Simulation summary

At the r²SCAN level, the magnesium zinc vanadium oxide Mg<sub>14</sub>ZnVO<sub>16</sub> (space group P4/mmm) shows a mean combined spin moment of each V atom and the polarization it induces of 2.96 μ_B.